FeCo10Ni (Pmm2, orthorhombic); HSEsol; near-Fermi-level density of states (DOS, window half-width ≈ 0.4 eV) 0.329 states/eV per atom; degree of spin polarisation around E_F -37.69 %; largest on-site spin moment 3.104 μB
TiPd2(001) slab (I4/mmm, tetragonal), 4.3 Å thick film; MACE-MPA-0 (machine-learned potential); surface energy 1.44 J/m2
Sc3Ag3Te2Se4 (C2/m, monoclinic); LDA (remark: doubtful: it includes the strain energy of another functional's geometry); ΔE_mix vs. P-3m1 ScAgTe2 and P-3m1 ScAgSe2 9.570 meV/atom
In2B2PSb3 (P-4m2, tetragonal); r2SCAN; near-Fermi-level density of states (DOS, window half-width ≈ 0.4 eV) 0.086 states/eV per atom
B20 NiSi (P2_13, cubic), Li_Ni, substitution level 1/16; r2SCAN; length of lattice vector a 4.477 angstrom; average distance from the dopant site to its 7 nearest neighbors 2.443 angstrom; change in average atomic volume 0.852 %
NaLi2AgI4(100) slab (I-42m, tetragonal), 16.5 Å thick film; HSE06; calculated minimum vertical band gap 3.567 eV
KAsF6(11-20) slab (R-3m, rhombohedral), 7.5 Å thick film; HSE06; calculated minimum vertical band gap 8.390 eV
YPtAuIn (F-43m, cubic), Ag_Au, substitution level 1/8; r2SCAN; length of lattice vector a 6.861 angstrom; average distance from the dopant site to its 8 nearest neighbors 2.991 angstrom; change in average atomic volume 0.030 %
Cs2MoOBr5 (I4mm, tetragonal); PBEsol; average volume per atom 32.9 A^3/atom
L12 CoPt3, Hf_Co, substitution level 1/8; PBEsol+SOC; near-Fermi-level density of states (DOS, window half-width ≈ 0.4 eV) 1.333 states/eV per atom; total magnetic moment per cell 19.37 μB; largest on-site spin moment 1.977 μB; largest single-atom μ_orb (magnitude) 0.066 μB
GaAl5P6 (R3, rhombohedral), Hg_Al (site 2 of 3), substitution level 1/20; r2SCAN; length of lattice vector a 6.706 angstrom; c-axis length 19.11 angstrom; average distance from the dopant site to its 4 nearest neighbors 2.518 angstrom; change in average atomic volume 0.788 %
Rh5Ni4 (I4/mmm), (001) surface, 3.6 Å film; PBEsol; surface energy 2.62 J/m2
Rb2LiCrI6 (P-3m1, trigonal); HISS; largest on-site spin moment 3.332 μB
NiGaO3(110) slab (R-3, rhombohedral), 8.0 Å thick film; PBEsol; largest on-site spin moment 0.762 μB
Al4P2AsSb (I-4, tetragonal); HSE06; calculated largest eigenvalue gap in the neighborhood of the Fermi level 1.838 eV; calculated highest occupied to lowest unoccupied eigenvalue gap 1.838 eV
Cs3Bi3S3TeSe2 (Cm, monoclinic); r2SCAN; isotropic shear modulus μ (Hill approximation) 18.64 GPa; Hill-averaged Young's modulus 47.13 GPa; ΔE_mix vs. R3m CsBiSTe and R3m CsBiSSe 6.205 meV/atom; Poisson's ratio ν_H in the Hill approximation 0.265; aggregate compressional wave velocity V_P 3.170 km/s; transverse acoustic velocity v_T in polycrystalline form 1.794 km/s
YHf5N6 (C2/m, monoclinic), neutral N_i, 36-atom host supercell; r2SCAN; near-Fermi-level density of states (DOS, window half-width ≈ 0.4 eV) 0.224 states/eV per atom
Sc3Zr(11-20) slab (P-6m2, hexagonal), 9.8 Å thick film; HISS (remark: doubtful: it includes the strain energy of another functional's geometry); surface energy 1.41 J/m2
In2S3, As substituting for S (site 3 of 3) in a sheet, 1 in 12; r2SCAN; total magnetic moment per cell 1 μB; largest on-site spin moment 0.508 μB
ZrIrNiAl(110) slab (F-43m, cubic), 8.8 Å thick film; LDA; near-Fermi-level density of states (DOS, window half-width ≈ 0.2 eV) 0.667 states/eV per atom
Ca6GaAu7 (P1, triclinic), distant pair; HSE03; near-Fermi-level density of states (DOS, window half-width ≈ 0.4 eV) 0.421 states/eV per atom
La4RhGa3 (Pmm2, orthorhombic), neutral V_La (next to 5 Ga and 2 Rh), 32-atom host supercell; mTASK; near-Fermi-level density of states (DOS, window half-width ≈ 0.4 eV) 0.684 states/eV per atom
Ba3Ga2Al3 (P6_3/mmc, hexagonal), Li_Ga, substitution level 1/8; HSE06; substitutional energy 1.33 eV
In4AlAsSb4(100) slab (Imm2, orthorhombic), 9.0 Å thick film; r2SCAN; electron affinity χ 3.90 eV
RbKAgP (Amm2, orthorhombic), neutral V_Ag, 32-atom host supercell; r²SCAN+D3(BJ)-ATM; calculated largest eigenvalue gap in the neighborhood of the Fermi level 1.345 eV; calculated highest occupied to lowest unoccupied eigenvalue gap 0.000 eV
Mg2Rh3In (P4/mmm), Sn substituting for In, 1 in 4; r²SCAN+SOC; near-Fermi-level density of states (DOS, window half-width ≈ 0.4 eV) 0.401 states/eV per atom
CaPt4P2 (P4_2/mnm, tetragonal), neutral V_P, relative to the pure elements, supercell of 28 atoms; HSE06 (remark: doubtful: it includes the strain energy of another functional's geometry); defect formation enthalpy ΔH_f 1.69 eV
β-HgS (F-43m), Pd substituting for Hg, 1 in 16; PBEsol (remark: doubtful: it includes the strain energy of another functional's geometry); substitutional energy 1.07 eV
Sr2Pd4SnGe3 (P-4m2, tetragonal); HSE06; near-Fermi-level density of states (DOS, window half-width ≈ 0.4 eV) 0.396 states/eV per atom
Ag2AsSe3 (Imm2), (010) surface, 18.0 Å film; PBEsol; near-Fermi-level density of states (DOS, window half-width ≈ 0.2 eV) 0.433 states/eV per atom
HgGaAlTe4 (I-4, tetragonal), Ge_Al, substitution level 1/5; AM05 (remark: doubtful: the moment doesn't fit the electron count, so bands are partly filled on this k-mesh); calculated largest eigenvalue gap in the neighborhood of the Fermi level 0.565 eV; calculated highest occupied to lowest unoccupied eigenvalue gap 0.000 eV
La4Pt2AuPb (Pmm2, orthorhombic); PET-OMAD-S (machine-learned potential); average volume per atom 27.0 A^3/atom